Crystal; Symmetry; System; Theory; Nearest-neighbor Au-Ga distance (charge state +1) [Å]; Nearest-neighbor Au-As distance (charge state -1) [Å]
CuAu-ordered GaAlAs2; P-4m2; interstitial Au, an ordered alloy; r²SCAN; 2.53; 2.41